Computed values

With r²SCAN on r²SCAN+rVV10 geometries, we obtain for a Si atom (in C6H18N3Si; bonded to 3 N, and to O of the surface) of reacted SiH(NMe2)3 (split into C6H18N3Si (on O) and H (on Ga)) on amorphous InGaZnO₄ surface with OH at an areal density of 6.9 nm⁻² (adsorbed at an areal density of 0.86/nm²) (remark: one small patch, and a learned potential made the glass; the surface is metastable, as it has a lower form; other products may be lower) a ground-state QTAIM charge of Si of 3.10 e, a Si Bader charge (core-hole state, incl. hole charge) of 3.12 e and a Bader electron gain ΔN of the adsorbate in response to core ionization (overestimates the transferred charge) of 0.26.
With PBE0-D3(BJ)//ωB97X-D3(BJ), we obtain for the gas-phase bond fission of AlHCl yielding AlH + Cl (remark: not checked against measurements) a BDE at 0 K of 3.77 eV.
Calculations on an O atom (bonded to C, and to Ru of the surface; one of 3 alike) of intact adsorbed dicobalt hexacarbonyl tert-butylacetylene on bare RuAl(110) (coverage 1.00 per nm²) with RPBE ΔSCF on r²SCAN+rVV10 geometries (remark: not checked against measurements; at best metastable, as a reacted form is lower) yield a core-level O 1s binding-energy shift (relative to O bonded to C in gaseous CCTBA, after adding the adsorbate-free surface's work function) of -3.93 eV.
Calculations on Cl⁻ formation from gaseous AlCl₂(OH₂) by electron-induced ion-pair dissociation, leaving AlCl(OH₂)⁺ with r²SCAN-D4//ωB97X-D3(BJ) (remark: not checked against measurements) yield a thermodynamic threshold (T = 0 K) of 7.58 eV.
With r²SCAN-D4//ωB97X-D3(BJ), we obtain for the gas-phase dissociative ionization e⁻ + GeMe(NH2)2 → GeMe(NH2) + NH2⁺ + 2 e⁻ (remark: not checked against measurements) a thermodynamic threshold (T = 0 K) of 13.00 eV.
With PBE0-D3(BJ)//ωB97X-D3(BJ), we obtain for gaseous Ru(CO)(NH3) (name: ammine(carbonyl)ruthenium) (remark: the singlet is spin-contaminated, so the true gap is probably about twice this) a S–T gap E_singlet − E_triplet (without ZPVE) of 0.34 eV.
Calculations on loss of the CH₃C(O)CHC(CH₂)O ligand from Pt(CH₃C(O)CHC(CH₂)O)* to the Pt(111) surface, leaving Pt* with optB88-vdW//rev-vdW-DF2 (remark: this method puts whole depositions too far uphill) yield a reaction energy at infinite separation of the adsorbed species of 0.63 eV.
Calculations on an O monovacancy with additional H and F near the interface of amorphous InGaZnO₄ capped with amorphous SiO₂ (model 2) (within non-crystalline InGaZnO₄, 1.2 Å from interface no. 1) with HISS (remark: one site in one model; the defect moves or rebonds away from this site; a nearby site is lower; a lower structure may be missing; not checked against measurements) yield an E_pass (H₂ and F₂ molecular references, < 0 if exothermic) at EF = E_midgap of amorphous InGaZnO₄ of -4.08 eV and a passivation reaction energy (negative if exothermic) from HF (Fermi level at mid-gap of amorphous InGaZnO4) of -1.04 eV.